## TlLaTiO4 in P4/nmm
G0W0 from r2SCAN results
remark: or more
m$_e$* (G0W0, heaviest direction): 50 mₑ